[PBEsol] PtNi2Ag3O6 (C2/m, No. 12): DOS within ~0.4 eV of EF = 0.337 states/eV per atom, spin polarisation of the electronic states near the Fermi level = 79.77 %, maximum site-projected spin moment = 1.122 μ_B
[HSE06] Mg4GaSn (P4/mmm, No. 123) (remark: doubtful: it includes the strain energy of another functional's geometry): formation energy from the elements = -0.15 eV per atom